DFT results

Calculations on the $\mathrm{Li_{Zn}}$ defect in MgZn$_7$Se$_8$ (F$\bar{4}$3m) (ordered-alloy cell, site 4b, Se coordination number 4, mean interatomic distance to these Se atoms 2.47 Å) with DFT (r2SCAN) yield a net atomic charge of Li from Bader analysis, defect charge state -1 of 0.87 e.